monoclinic HfO2, point defect Co_i, M_tot = 2 μ_B at q = +1, M_tot = 1 μ_B at q = 0, metastable state at q = +1
functional: DD-r2SCAN
mass-weighted displacement ΔQ between charge states +1 and 0: 4.47 amu^½ Å
largest atomic displacement between the +1 and 0 charge states: 0.28 Å

beta-Ga2O3, point defect As_O, O site with 3 Ga ligands, mean bond length 1.91 Å, net spin moment 1 μB when the charge is 0 and 0 μB when it is -1
functional: r²SCAN
remark: one charge is never the lowest (negative U)
mass-weighted displacement ΔQ between charge states 0 and -1: 3.34 amu^½ Å
largest atomic displacement between the 0 and -1 charge states: 0.22 Å

c-Si, Al_Si–V_Si, overall spin moment 0 μB when the defect charge is +1, 1 μB when it is 0
functional: r²SCAN
mass-weighted displacement ΔQ between charge states +1 and 0: 0.51 amu^½ Å
largest atomic displacement between the +1 and 0 charge states: 0.03 Å

diamond-cubic Ge (Fd-3m), point defect H_i, M_tot = 1 μ_B at q = 0, M_tot = 0 μ_B at q = -1, metastable state at q = 0
functional: HSE06
remark: one charge is never the lowest (negative U)
mass-weighted displacement ΔQ between charge states 0 and -1: 2.34 amu^½ Å
largest atomic displacement between the 0 and -1 charge states: 0.17 Å

beta-Si3N4 (P63/m), Au on Si's site, net spin 1 μB at charge 0 and 0 μB at charge -1
functional: DD-r2SCAN
remark: the spin is unsure
mass-weighted displacement ΔQ between charge states 0 and -1: 1.86 amu^½ Å
largest atomic displacement between the 0 and -1 charge states: 0.15 Å

interstitial H near the interface of SiO2 on Si0.75Ge0.25(001) strained to Si, 5.6 Å into the amorphous SiO2 from interface 1, bonded to 1 O at charge +1, bonded to 1 Si at charge -1
functional: HSE06
remark: one site in one model; a metastable level; its depth differs with its charge; this method missed its lab check; includes rebonding
mass-weighted displacement ΔQ between charge states 0 and -1: 7.1 amu^½ Å

C (Fd-3m), point defect V_C, M_tot = 0 μ_B at q = 0, M_tot = 1 μ_B at q = -1, metastable state at q = -1
functional: HSE06
remark: the spin is unsure; may be a broken-symmetry spin state
mass-weighted displacement ΔQ between charge states 0 and -1: 0.38 amu^½ Å
largest atomic displacement between the 0 and -1 charge states: 0.04 Å

wurtzite GaN, point defect Ru_Ga, overall spin moment 0 μB when the defect charge is +1, 1 μB when it is 0
functional: HSE06
mass-weighted displacement ΔQ between charge states +1 and 0: 1.52 amu^½ Å
largest atomic displacement between the +1 and 0 charge states: 0.14 Å

alpha-quartz SiO2 (P3221), interstitial Ir, net spin 1 μB at charge 0 and 0 μB at charge -1
functional: HSE06
mass-weighted displacement ΔQ between charge states 0 and -1: 6.21 amu^½ Å
largest atomic displacement between the 0 and -1 charge states: 0.35 Å

zinc-blende GaP (F-43m), Au on Ga's site, net spin 3 μB at charge +1 and 2 μB at charge 0
functional: r²SCAN
remark: the spin is unsure; one charge would lose its carrier to a band
mass-weighted displacement ΔQ between charge states +1 and 0: 2.41 amu^½ Å
largest atomic displacement between the +1 and 0 charge states: 0.12 Å

bixbyite In2O3, point defect Mo_In, In site with 6 O ligands, mean bond length 2.19 Å, net spin moment 0 μB when the charge is +3 and 1 μB when it is +2
functional: HSE06
mass-weighted displacement ΔQ between charge states +3 and +2: 1.85 amu^½ Å
largest atomic displacement between the +3 and +2 charge states: 0.10 Å

interstitial hydrogen near the interface between amorphous HfO2 and the underlying amorphous InGaZnO4, 6.8 Å deep in the amorphous InGaZnO4 measured from interface #1, number of O bonds 1 for charge +1 e and 1 for charge -1 e
functional: HSE06
remark: one site in one model; one charge is only metastable; the glass itself may hold the carrier; the H stays a proton, with its electrons on the stack's own atoms; this method missed its lab check; includes rebonding
mass-weighted displacement ΔQ between charge states +1 and -1: 10.2 amu^½ Å

InGaZnO4 (P2/m), Sb on Ga's site, with its cations ordered, net spin 1 μB at charge +1 and 0 μB at charge 0
functional: HSE06
remark: one charge is never the lowest (negative U)
mass-weighted displacement ΔQ between charge states +1 and 0: 3.40 amu^½ Å
largest atomic displacement between the +1 and 0 charge states: 0.22 Å

alpha-Al2O3 (R-3c), Se on O's site, net spin 0 μB at charge +4 and 1 μB at charge +3
functional: DD-r2SCAN
remark: it has rearranged away from the named sites; one charge is never the lowest (negative U); an unsure charge correction
mass-weighted displacement ΔQ between charge states +4 and +3: 3.13 amu^½ Å
largest atomic displacement between the +4 and +3 charge states: 0.30 Å

4H-SiC (P63mc), F_C–V_Si, on the hexagonal site of Si and the quasi-cubic site of C, magnetic moment 2 μB at charge +1 and 1 μB at charge 0, metastable configuration at charge 0
functional: DD-r2SCAN
mass-weighted displacement ΔQ between charge states +1 and 0: 0.86 amu^½ Å
largest atomic displacement between the +1 and 0 charge states: 0.07 Å

molybdenite (MoS2) (P63/mmc), point defect V_Mo, overall spin moment 0 μB when the defect charge is 0, 1 μB when it is -1
functional: HISS
remark: the spin is unsure; may be a broken-symmetry spin state
mass-weighted displacement ΔQ between charge states 0 and -1: 0.98 amu^½ Å
largest atomic displacement between the 0 and -1 charge states: 0.05 Å

wurtzite ZnO (P63mc), Ag on Zn's site, net spin 1 μB at charge 0 and 0 μB at charge -1
functional: HSE06
mass-weighted displacement ΔQ between charge states 0 and -1: 1.90 amu^½ Å
largest atomic displacement between the 0 and -1 charge states: 0.17 Å

Si2N2O (Cmc21), point defect V_O, overall spin moment 1 μB when the defect charge is -1, 0 μB when it is -2
functional: r²SCAN
mass-weighted displacement ΔQ between charge states -1 and -2: 2.54 amu^½ Å
largest atomic displacement between the -1 and -2 charge states: 0.28 Å

zincblende Si0.5Ge0.5 (F-43m), point defect Pd_Si, atomically ordered alloy, net magnetization 1 μB/cell (q = -1), 0 μB/cell (q = -2)
functional: DD-r2SCAN
remark: the spin is unsure
mass-weighted displacement ΔQ between charge states -1 and -2: 3.24 amu^½ Å
largest atomic displacement between the -1 and -2 charge states: 0.20 Å

hexagonal La2O3 (P-3m1), point defect V_La, M_tot = 1 μ_B at q = 0, M_tot = 0 μ_B at q = -1, metastable state at q = 0
functional: r²SCAN
remark: the same atoms are lower as another defect
mass-weighted displacement ΔQ between charge states 0 and -1: 1.40 amu^½ Å
largest atomic displacement between the 0 and -1 charge states: 0.09 Å

baddeleyite (ZrO2), point defect S_O, O site with 3 Zr ligands, mean bond length 2.09 Å, net spin moment 0 μB when the charge is +2 and 1 μB when it is +1
functional: DD-r2SCAN
remark: it has rearranged away from the named sites; one charge is never the lowest (negative U)
mass-weighted displacement ΔQ between charge states +2 and +1: 3.78 amu^½ Å
largest atomic displacement between the +2 and +1 charge states: 0.40 Å

2H-AlN, Be_Al–V_Al, overall spin moment 2 μB when the defect charge is +2, 1 μB when it is +1
functional: HISS
remark: the same atoms are lower as another defect
mass-weighted displacement ΔQ between charge states +2 and +1: 1.14 amu^½ Å
largest atomic displacement between the +2 and +1 charge states: 0.11 Å

cubic GaAs, point defect Cr_Ga, overall spin moment 3 μB when the defect charge is 0, 4 μB when it is -1
functional: HSE06
mass-weighted displacement ΔQ between charge states 0 and -1: 2.78 amu^½ Å
largest atomic displacement between the 0 and -1 charge states: 0.13 Å